Computed values

1. HfO2 (Pca2_1, no. 29), Vac_O-C_O, charge +1, spin 1/2, on the O site with 4 Hf at a mean 2.18 Å and the O site with 4 Hf at a mean 2.18 Å, about C1 symmetry, nucleus: O with 3 Hf at 2.03 to 2.13 Å, 2.78 Å from the atom with the most spin: r²SCAN on HSE06 geometries (remark: this charge is never the stable one; the electron may be partly the host's own) ¹⁷O NQCC 1.44 MHz, net spin within the atom's Voronoi cell 0.045 electrons